Crystal & Space group & Case & Theory & Remark & Density of states within about 0.2 eV of the Fermi level [states/eV per atom] \\
\hline
Ti2C & Pnma & (100) surface, 19.8 Å film & r²SCAN & - & 0.715 \\
tantalum ruthenium cobalt silicide Ta$_{2}$RuCoSi$_{2}$ & R$\bar{3}$m & (11$\bar{2}$0) facet, 5.9 Å film & PBEsol & - & 0.853 \\
RuIrCuAl intermetallic & P4mm & (110) facet, 8.1 Å film & r²SCAN & - & 0.747 \\
HfCo$_{6}$Zn$_{5}$ intermetallic & - & (010) film, about 12 Å thick ({110} on the underlying cubic axes) & HISS & doubtful: a missing or small moment may come from starting with too little spin, or none & 0.369 \\